Calculated properties

Q: What does r2SCAN meta-GGA give for Mo4C3 (P-6m2)?
A: The crystal density is 8.62 g/cm³, the formation energy with respect to competing phases is 301 meV/atom, the cohesive energy of the solid is 6.33 eV per atom and the electronic DOS g(EF) is 0.54 per eV per atom.

Task: estimate the r²SCAN+rVV10 result for RbSe (P-62m).
Answer: crystal density 3.58 g/cm³, formation energy with respect to competing phases 14 meV/atom and cohesive energy of the solid 2.87 eV per atom